Simulation summary

Mn-Ir-Zn-Ga compound MnIrZnGa (F-43m); DFT (r2SCAN); real part of the relative permittivity at 633 nm: -0.08; ε2 at 633 nm: 12